Calculated properties

monoclinic diboron trisulfide [P2_1/c, #14] was studied in hybrid DFT (HSE06), where its formation enthalpy equals -0.47 eV atom⁻¹. In experiments on it, the formation enthalpy is -60.3 kcal/mol (298.15 K, crystalline).

Within r2SCANh, cubic cesium trichlorostannate [Pm-3m, #221] is found to have a formation enthalpy of -1.63 eV atom⁻¹.